Calculated properties

When Ca4Ir2Ni2AlGa [C2] is calculated with optPBE-vdW (remark: doubtful: it includes the strain energy of another functional's geometry), the formation energy from the elements is -0.55 eV/atom. When Cd5 S1 Se1 Te3 [R3m, No. 160] (ordered, space group R3m, 7% unlike pairs) is calculated with PBEsol, the formation energy from the elements is -0.43 eV/atom. When Co1 Cu4 Zr1 [F-43m, No. 216] is calculated with r²SCAN (remark: doubtful), the formation energy from the elements is -0.08 eV/atom. We ran RPA@r2SCAN on Al1 Co1 Cr1 [I4mm, No. 107] and found that its formation energy from the elements is -0.14 eV/atom. When Mg3NiAu2 [P4/mmm] is calculated with LAK (remark: doubtful: it includes the strain energy of another functional's geometry), the formation energy from the elements is -0.35 eV/atom. When Ag1 Cu1 Hf2 K2 Se6 [Amm2, No. 38] is calculated with rev-vdW-DF2, the formation energy from the elements is -1.08 eV/atom. When C10H4N4S4 [P21/c] is calculated with SCAN+rVV10 (remark: doubtful: it includes the strain energy of another functional's geometry), the formation energy from the elements is 0.09 eV/atom. When C2 Hg1 N2 Se2 [P2_1/c, No. 14] is calculated with rVV10, the formation energy from the elements is 0.34 eV/atom. When Au4 Mg4 Pt1 [I4/mmm, No. 139] is calculated with vdW-DF3-opt2 (remark: doubtful: it includes the strain energy of another functional's geometry), the formation energy from the elements is -0.54 eV/atom. We ran LDA on C3 P1 Ta4 [R-3m, No. 166] (remark: doubtful: it includes the strain energy of another functional's geometry) and found that its formation energy from the elements is -0.64 eV/atom. When Al4 Au1 Co3 [P3m1, No. 156] is calculated with HSE06 (remark: doubtful: it includes the strain energy of another functional's geometry), the formation energy from the elements is -0.09 eV/atom. We ran BEEF-vdW on C1 O2 [Cmce, No. 64] and found that its formation energy from the elements is -1.42 eV/atom. We ran PBEsol on Ga1 U1 [Cmmm, No. 65] (Cmmm starting structure) (remark: doubtful) and found that its formation energy from the elements is 0.10 eV/atom. We ran revTPSS on Au2 C3 In2 [R3m, No. 160] (remark: doubtful: it includes the strain energy of another functional's geometry) and found that its formation energy from the elements is 1.37 eV/atom. We ran LDA on Ca1 S6 Sn1 Sr4 [C2/m, No. 12] and found that its formation energy from the elements is -2.00 eV/atom. We ran PET-MAD-S 1.6 (machine-learned potential) on Al1 Au1 Cd1 Te3 [Cm, No. 8] and found that its formation energy from the elements is -0.42 eV/atom. When B1 K3 P2 [C2/c, No. 15] is calculated with SCAN (remark: doubtful: it includes the strain energy of another functional's geometry), the formation energy from the elements is -0.54 eV/atom. When Br6 Cs2 Mg1 Pd1 [I4/mmm, No. 139] is calculated with PBEsol, the formation energy from the elements is -1.37 eV/atom. When Ca1 H2 [P4_2/mnm, No. 136] is calculated with PBEsol, the formation energy from the elements is -0.47 eV/atom. In experiments on Ca1 H2 (Pnma), the formation enthalpy is -183 kJ/mol. When B6 Bi3 P1 Sb2 [P3m1, No. 156] is calculated with WC (remark: doubtful: it includes the strain energy of another functional's geometry), the formation energy from the elements is 0.56 eV/atom. We ran PBEsol on C2 Hf1 Si1 [R3m, No. 160] and found that its formation energy from the elements is -0.09 eV/atom. When N1 Sc1 Ti2 [P6_3/mmc, No. 194] is calculated with MACE-MPA-0 (machine-learned potential), the formation energy from the elements is -0.93 eV/atom. We ran r²SCAN on PbMgZnSe3 [P3m1] and found that its formation energy from the elements is -0.87 eV/atom. When LiBi4Ta3O14 [C2/c] is calculated with r²SCAN, the formation energy from the elements is -2.30 eV/atom. We ran PBEsol on As1 F6 Tl1 [R-3, No. 148] and found that its formation energy from the elements is -1.90 eV/atom. When C1 Fe2 Sn1 W1 [P4/mmm, No. 123] is calculated with LAK (remark: doubtful: it includes the strain energy of another functional's geometry), the formation energy from the elements is 0.41 eV/atom. We ran PET-MAD-S 1.6 (machine-learned potential) on In1 K2 Sb2 Tl1 [Cm, No. 8] and found that its formation energy from the elements is -0.45 eV/atom. When Pd2 Se3 [R-3m, No. 166] is calculated with SG4 (remark: doubtful: it includes the strain energy of another functional's geometry), the formation energy from the elements is -0.30 eV/atom. We ran r²SCAN on Fe7 Ni1 [P2/m, No. 10] (remark: doubtful: it includes the strain energy of another functional's geometry) and found that its formation energy from the elements is -0.01 eV/atom. When PdGeO3 [C2/m] is calculated with r2SCAN+rVV10, the formation energy from the elements is -1.25 eV/atom. When Ag1 Cu2 Ni3 [P-3m1, No. 164] is calculated with r2SCAN+rVV10, the formation energy from the elements is 0.18 eV/atom. We ran SCAN+rVV10 on Ba3CaAg4Se2Te2F4 [I4mm] and found that its formation energy from the elements is -2.19 eV/atom.